Simulation summary

Cp2MoH2_ads → CpMoH2_ads + Cp_ads on Mo(321) precovered with 10.8 nm⁻² of H, 1.67 nm² surface supercell
functional: r2SCAN+rVV10//rev-vdW-DF2
remark: the same calculation in rev-vdW-DF2 missed its lab check on clean surfaces' barriers
apparent activation energy relative to the gas-phase reactant: -3.49 eV
ΔE$_a$,app (covered − clean), with gas-phase reference states: 1.57 eV

H$_2$O* → OH* + H* on Rh(211) precovered with 2.8 CH$_2$CHCH$_2$/nm², 1.07 nm² surface supercell
functional: rev-vdW-DF2
remark: this method missed its lab check on clean surfaces' barriers; any barrier to entering the layer is left out
apparent activation energy relative to the gas-phase reactant: 0.26 eV

splitting of surface-bound N$_2$H$_4$ into 2 surface-bound NH$_2$ fragments on the (0001) face of ruthenium already carrying 2.0 CH$_2$CHCHCH$_2$ per square nanometer, 1.02 nm² surface supercell
functional: optB88-vdW//rev-vdW-DF2
remark: the same calculation in rev-vdW-DF2 missed its lab check on clean surfaces' barriers; any barrier to entering the layer is left out
apparent activation energy relative to the gas-phase reactant: -0.87 eV

HCOOH* dissociation to HCOO* and H* on Ir(111) with 1.9 preadsorbed methylcyclopentadienyl groups per nm², 1.61 nm² surface supercell
functional: optB88-vdW//rev-vdW-DF2
remark: the same calculation in rev-vdW-DF2 missed its lab check on clean surfaces' barriers; any barrier to entering the layer is left out
apparent activation energy relative to the gas-phase reactant: -0.52 eV